Calculated properties

With r2SCAN+rVV10, we obtain for ZnIn2Te4 (zinc indium telluride) (I-4, #82) a bulk modulus K of 32 GPa.

With DFT-r2SCAN, we obtain for Li2Ni3Co3TiO9 (P31m) a bulk modulus K of 178 GPa.